## BiTeF (space group No. 186)
PBEsol results
mean electron mass: 0.27 m_e

## Na2Li2PtO4 (space group No. 12)
mBEEF results
remark: doubtful: the cell isn't fully relaxed
mean electron mass: 2.08 m_e

## Au2Al2SSe3 (space group C2)
r2SCAN results
mean electron mass: 0.34 m_e

## Mg3Te2S (space group No. 9)
TASK results
remark: doubtful
mean electron mass: 0.39 m_e

## Al4AsSb3 (space group No. 156)
r2SCAN results
mean electron mass: 0.15 m_e

## In2AlPAs2 (space group No. 8)
rev-vdW-DF2 results
mean electron mass: 0.04 m_e

## Cs3RbAs4H4 (space group No. 1)
r²SCAN+D4 results
mean electron mass: 0.46 m_e

## Al3B2P5 (space group No. 160)
vdW-DF2 results
mean electron mass: 0.37 m_e

## Y4Se3STe2 (space group C2)
r2SCAN results
mean electron mass: 0.41 m_e

## Cs2NaScH6 (space group No. 225)
HSE06 results
mean electron mass: 0.74 m_e

## Mg3ZnSe4 (space group No. 38)
PBEsol results
mean electron mass: 0.18 m_e

## CsRbKSb (space group No. 216)
LDA results
mean electron mass: 0.11 m_e

## SnHg2Zn2Te5 (space group No. 160)
HLE17 results
mean electron mass: 0.11 m_e

## Hg4SnPb3S4 (space group No. 156)
rev-vdW-DF2 results
mean electron mass: 0.23 m_e

## Rb2SiH6 (space group Fm-3m)
PBEsol results
mean electron mass: 0.43 m_e

## SrCO3 (strontium carbonate) (space group No. 160)
revTPSS results
mean electron mass: 0.79 m_e